zinc-blende SiGe (space group F-43m), nearest-neighbor P(Si)–V(Si) pair, atomically ordered alloy, net magnetization 1 μB/cell (q = 0), 2 μB/cell (q = -1) by HSE06 (remark: the spin is unsure; the same atoms are lower as another defect) → configuration coordinate displacement ΔQ for the 0/-1 transition 3.88 amu^½ Å, maximum ionic displacement between the 0 and -1 charge states 0.23 angstrom
GaAs(100)-(2×2), ending in As-S pairs, recoil ejection of Ga from the surface, kick along the outward normal to the Ga atom, which has 3 Ga-As and 1 Ga-S bonds to the surface and lies 1.50 Å below the highest atom, 1.28 nm² cell at 0 K, one trajectory after a recoil of 9.38 eV by r²SCAN molecular dynamics → pull-back force on Ga at 10.19 fs 3.34 eV/Å, pull-back force on Ga at 21.97 fs 3.53 eV/Å, pull-back force on Ga at 35.38 fs 1.78 eV/Å, pull-back force on Ga at 47.48 fs 0.84 eV/Å, pull-back force on Ga at 62.59 fs 0.42 eV/Å, pull-back force on Ga at 78.1 fs 0.73 eV/Å
α-Al2O3 (space group R-3c), Ca on Al's site next to F on O's site, in its lowest form at each charge by DD-r²SCAN (remark: not checked against measurements) → ε(0/+) − E_v 1.60 eV, pressure coefficient of ε(+1/0) − E_V -4 meV/GPa, pressure coefficient of the (+1/0) transition level relative to the conduction band, as depth below the CBM 54 meV/GPa
aqueous equilibrium [Y(C3H2O4)(H2O)5]⁺ + C3H2O4²⁻ ⇌ [Y(C3H2O4)2(H2O)5]⁻, ligand, in any protonation state: malonate by r²SCAN-D4/SMD//B3LYP-D4 with 12 explicit outer waters (remark: the same calculation in ωB97M-V/SMD missed its lab check; the method's mean absolute error on like measurements is 2.9 log units) → binding constant expressed as log10 K at 25 °C 3.3
the aqueous conversion of [Zn(C2H4NO2)3]⁻ (distorted octahedral, singlet, ligand bound by 3 amine N and 3 carboxyl O) to [Zn(C2H4NO2)3(H2O)]⁻ (octahedral, singlet, ligand bound by 3 amine N and 2 carboxyl O), balanced by liquid water; ligand, in any protonation state: glycinate by LC-ωPBE-D3(BJ)/SMD//B3LYP-D4 with no outer waters (remark: not checked against measurements) → standard Gibbs free energy change at 25 °C 33.1 kJ mol⁻¹
amorphous oxide with a metal composition of In:Ga:Zn = 2:1:3, O atom (bonded to 1 Ga and 3 Zn; 3.25 Å from the defect) at an O vacancy holding one H (charge +1; as H on metal; the missing O was bonded to 3 In; nearest metals In at 2.1 Å, In at 2.2 Å, In at 2.6 Å, Ga at 2.7 Å and Ga at 3.2 Å) by r²SCAN (remark: such values missed their lab check; a learned potential made the glass; the sign means little, as η is near 1) → ¹⁷O C_Q 1.37 MHz, EFG tensor asymmetry 0.92
Hf1 O4 Zr1 (space group Pc), nearest-neighbor Al(Hf)–H(i) pair, polar orthorhombic phase, Hf and Zr in alternate (001) planes, charge -1, spin 1/2, about C1 symmetry, nucleus: Hf with 7 O at 2.06 to 2.34 Å, 3.28 Å from the atom with the most spin by DD-PBE0 on HSE06 geometries (remark: hardly checked against measurements for such a metal; this charge is never the stable one; the isotropic part lacks core polarization) → isotropic hyperfine coupling constant of ¹⁷⁷Hf -12.2 MHz, ¹⁷⁷Hf dipolar HFC A_dip (A∥ = A_iso + 2A_dip) 2.02 MHz
amorphous ternary oxide containing gallium and zinc in a mole ratio of 1 to 2, Zn atom (with a share of the trapped electrons; neighbours O at 1.90, 2.10 and 2.15 Å; nearest metal Zn at 2.37 Å; 1.97 Å from the defect) at an O vacancy holding one H (charge -1; as H on metal; the missing O was bonded to 4 Zn; nearest metals Zn at 1.8 Å, Zn at 1.8 Å, Zn at 2.0 Å, Zn at 2.2 Å and Ga at 3.1 Å) by LAK ΔSCF on r²SCAN geometries (remark: not checked against measurements; a learned potential made the glass; it may ionize in a larger cell; metals trap two of the electrons, and in HSE06 such forms are almost never as stable as charge +1; without the cell's charged background, about 0.2 eV higher per unit of positive charge) → Zn 2p BE shift vs. mean Zn BE of the defect-free film -0.50 eV
gas-phase ligand exchange between Si(CH3)3(N(CH3)2) and GeH4 to give SiH(CH3)2(N(CH3)2) and GeH3CH3 by transition-state theory with Eckart tunneling on PW6B95-D3(BJ)//ωB97X-D3(BJ) (remark: not checked against measurements) → log10 k_HPL at 100 °C (k in cm³/molecule/s) -57.5, log10 k_HPL at 200 °C (k in cm³/molecule/s) -48.4, log10 k_HPL at 300 °C (k in cm³/molecule/s) -42.4, log10 k_HPL at 400 °C (k in cm³/molecule/s) -38.2
elementary step CHCHCHC* → CHCHCC* + H* on the Al/Cu-terminated η2-CuAl(001) surface, with cell axes ordered b < c < a by rev-vdW-DF2 (remark: not checked against measurements) → reaction energy at infinite separation of the adsorbed species 0.67 eV
reaction HI* → H* + I* on Si-terminated NiSi2(111) precovered with 6.9 I per nm², cell cross-section 1.15 nm^2 by optB88-vdW//rev-vdW-DF2 (remark: the same calculation in rev-vdW-DF2 missed its lab check on clean surfaces' barriers) → reverse reaction barrier with respect to separately adsorbed products 1.35 eV
initially clean Rh(100) after adsorption of 27.9 F atoms per nm², reaction F(g) → F(surface), 1.15 nm^2 surface supercell by RPBE//r²SCAN+rVV10 (remark: r2SCAN+rVV10 missed its lab check; a rebuilt layer, which a real surface needn't reach; its electronic state is in doubt; r2SCAN+rVV10's magnetism here may be an artefact) → mean energy change of the reaction on going from zero to this coverage -2.86 eV
silicon oxidation by aqueous H2O2 in the cluster approximation (Si-Si bond of Si(SiH3)F2-SiH3), 2 extra explicit H2O, [etchant] = 1 M, multistep oxidation pathway by ωB97M-V/SMD//B3LYP-D4 (remark: this method missed its lab check) → effective activation Gibbs energy at 25 °C (maximum rise above the lowest preceding minimum, reactants included) 69.5 kJ mol⁻¹, log10 of the per-bond transition state theory rate in s⁻¹ at 25 °C in 1 M etchant 0.6, log10 of the bimolecular Eyring rate constant per bond (L mol⁻¹ s⁻¹, 25 °C, dilute limit) 0.6
Al3 Hf1 (space group I4/mmm), unsupported Ø 0.94 nm nanowire with [001] axial orientation, made, D0₂₂ phase, 36 atoms per 1D unit cell, Al27Hf9 by RPBE on rescaled r²SCAN geometries (remark: this method missed its lab check on elements' work functions; partly reconstructed from the ideal cut; a lower structure may have been missed) → work function Φ 3.98 eV
hydroxylated anatase TiO2(001) slab with 4.7 terminally bound OH per nm² of surface, surface Ti atom (bonded to 4 O, and to O of the adsorbate; 1.5 Å below the adsorbate-free surface's top heavy atom) beside the adsorbed product of the step OH* + EtOH → OEt* + H2O, surface coverage 0.78 nm⁻² by HSE06 ΔSCF on r²SCAN+rVV10 geometries (remark: the real surface's full reconstruction is left out; the product may have lower forms; less sure for a transition metal in a compound) → Ti 2p3/2 CLS relative to the substrate component -0.43 eV
wurtzite GaN (space group P63mc), Sn on Ga's site next to a vacancy of N, in its lowest form at each charge by HSE06 (remark: not checked against measurements) → ε(+/2+) − E_v 2.54 eV, pressure coefficient of ε(+2/+1) − E_V -12 meV/GPa, pressure coefficient of the (+2/+1) transition level relative to the conduction band, as depth below the CBM 50 meV/GPa